Computed values

SrNi2Si2N (I4/mmm), +3% uniaxial strain along [100] / PBEsol / near-Fermi-level density of states (DOS, window half-width ≈ 0.2 eV): 0.332 states/eV per atom / ΔE vs. the undeformed cell: 4.543 meV/atom / uniaxial normal stress (compression negative): 3.514 GPa
tetragonal Sr2Fe2OS2Cl2 (No. 139) / LDA / near-Fermi-level density of states (DOS, window half-width ≈ 0.2 eV): 0.562 states/eV per atom / spin polarization P close to the Fermi level: -69.93 % / largest on-site spin moment: 3.351 μ_B
rhombohedral Nb3Mo3CuAl (No. 146) / r2SCAN / near-Fermi-level density of states (DOS, window half-width ≈ 0.2 eV): 1.026 states/eV per atom
SrPdSi3 (I4mm) / r2SCAN / near-Fermi-level density of states (DOS, window half-width ≈ 0.2 eV): 0.317 states/eV per atom / polarization-averaged intraband plasma energy: 5.231 eV / free-carrier plasma energy in the ab plane: 5.753 eV / unscreened plasma frequency along c: 3.986 eV / ρ0λ averaged over transport directions: 15.12 10⁻¹⁶ Ω m² / basal-plane ρλ: 13.06 10⁻¹⁶ Ω m²
tetragonal SrAuCuSi2 (No. 119), +0.8% [001] uniaxial strain / optB88-vdW / near-Fermi-level density of states (DOS, window half-width ≈ 0.2 eV): 0.316 states/eV per atom / ΔE vs. the undeformed cell: 0.356 meV/atom / uniaxial normal stress (compression negative): 0.867 GPa
MoSi2-type AlAu2 / HISS / near-Fermi-level density of states (DOS, window half-width ≈ 0.2 eV): 0.199 states/eV per atom / ⟨vF⟩: 13.54 10⁵ m/s
D019 MoCo3 / WC / near-Fermi-level density of states (DOS, window half-width ≈ 0.2 eV): 0.807 states/eV per atom / spin polarization P close to the Fermi level: -0.78 % / largest on-site spin moment: 0.380 μ_B
tetragonal Ti2Bi (No. 139), +3% biaxial (100) strain at constant perpendicular cell length / MS0 / near-Fermi-level density of states (DOS, window half-width ≈ 0.2 eV): 1.087 states/eV per atom
orthorhombic Zr2VC3 (No. 71), lattice parameters set to Zr2TiC3 values / HSE06 / near-Fermi-level density of states (DOS, window half-width ≈ 0.2 eV): 0.276 states/eV per atom
tetragonal La5TiIn2N2 (No. 139) / PBEsol (remark: doubtful: the average over energy may be far from the value at the Fermi level itself, and can even change the other way) / near-Fermi-level density of states (DOS, window half-width ≈ 0.2 eV): 0.645 states/eV per atom
Ca2PdCuN2 (Pmmm) / PBEsol (remark: doubtful: it relaxed to a cell whose proportions differ from the given one's by over 8%) / near-Fermi-level density of states (DOS, window half-width ≈ 0.2 eV): 0.388 states/eV per atom / isotropic shear modulus μ (Hill approximation): 50.94 GPa / Young's modulus (Voigt–Reuss–Hill average): 131.4 GPa / polarization-averaged intraband plasma energy: 3.351 eV / ρ0λ averaged over transport directions: 21.60 10⁻¹⁶ Ω m² / Poisson's ratio (Hill): 0.290
tetragonal Mo4WRu (No. 123), lattice parameters set to Ta4WRu values / OFR2 / near-Fermi-level density of states (DOS, window half-width ≈ 0.2 eV): 1.037 states/eV per atom
tetragonal Hf3AuCu2 (No. 123) / TM / near-Fermi-level density of states (DOS, window half-width ≈ 0.2 eV): 1.181 states/eV per atom
SrYAl4 (I-4m2) / OFR2 / near-Fermi-level density of states (DOS, window half-width ≈ 0.2 eV): 0.658 states/eV per atom
Ti2Se (P63/mmc), -1.2% biaxial strain in the (0001) plane / LAK / near-Fermi-level density of states (DOS, window half-width ≈ 0.2 eV): 0.609 states/eV per atom / ΔE vs. the undeformed cell: 2.573 meV/atom / mean in-plane stress (negative in compression): -2.309 GPa
ZrV4W (F-43m), at 3 GPa / PBEsol / near-Fermi-level density of states (DOS, window half-width ≈ 0.2 eV): 1.412 states/eV per atom
tetragonal Sc2NbSi2 (No. 127) / HSE12 / near-Fermi-level density of states (DOS, window half-width ≈ 0.2 eV): 0.427 states/eV per atom
HfMo3C2N2 (P3m1) / r2SCAN-L / near-Fermi-level density of states (DOS, window half-width ≈ 0.2 eV): 0.369 states/eV per atom
MgScHf (I4mm) / LAK / near-Fermi-level density of states (DOS, window half-width ≈ 0.2 eV): 0.630 states/eV per atom / ⟨vF⟩: 3.452 10⁵ m/s
monoclinic In4Se3S2 (No. 12) / r2SCAN+D3(BJ) / near-Fermi-level density of states (DOS, window half-width ≈ 0.2 eV): 0.234 states/eV per atom
SrAgIrGe2 (I-4m2) / HSEsol+SOC / near-Fermi-level density of states (DOS, window half-width ≈ 0.2 eV): 0.375 states/eV per atom
trigonal In2GaSb3 (No. 156) / PBEsol / near-Fermi-level density of states (DOS, window half-width ≈ 0.2 eV): 0.043 states/eV per atom / isotropic shear modulus μ (Hill approximation): 22.68 GPa / Young's modulus (Voigt–Reuss–Hill average): 58.26 GPa / elastic constant C11: 78.11 GPa / elastic constant C12: 29.55 GPa / elastic constant C13: 25.76 GPa
trigonal TiPtS3Te (No. 156) / v2-sregTM / near-Fermi-level density of states (DOS, window half-width ≈ 0.2 eV): 0.396 states/eV per atom
hexagonal AuZn (No. 187), lattice parameters set to AuAl values / mBEEF / near-Fermi-level density of states (DOS, window half-width ≈ 0.2 eV): 0.379 states/eV per atom